Simulation summary

compound & case & functional & remark & initial-state Ga 2p binding-energy shift from the perfect crystal (one atom 2.8 Å from the defect's centre) [eV] & initial-state Ga 2p binding-energy shift from the perfect crystal (one atom 3.6 Å from the defect's centre) [eV] & initial-state Ga 2p binding-energy shift from the perfect crystal (one atom 4.0 Å from the defect's centre) [eV] & initial-state Ga 2p binding-energy shift from the perfect crystal (one atom 4.1 Å from the defect's centre) [eV] & initial-state Ga 2p binding-energy shift from the perfect crystal (one atom 4.6 Å from the defect's centre, the lower in value of 2 sorts there) [eV] & initial-state Ga 2p binding-energy shift from the perfect crystal (mean over 2 atoms 4.6 Å from the defect's centre, the higher in value of 2 sorts there) [eV] \\
\hline
alpha-GaN & Sc-Cd pair (Sc_{Ga}–Cd_{Ga}), charge state -1 & DFT (r2SCAN) & such values missed their lab check, which had only other elements & -0.53 & -0.48 & -0.27 & -0.46 & -0.44 & -0.25 \\